DFT results

Compound, Space group, Functional, Result
SrLaAlTiO6, "R3, #146", diffusion Monte Carlo on cohesion (with LDA's fixed nodes), cohesive energy by diffusion Monte Carlo 6.41 eV per atom
Y2HfSi, "I4/mcm, #140", r2SCAN, largest atomic moment 0.27 μB; magnetisation 0.00 T; size of the spin polarisation at Fermi level 0.00 %; lead of parallel spins over the best other order -23 meV per magnetic atom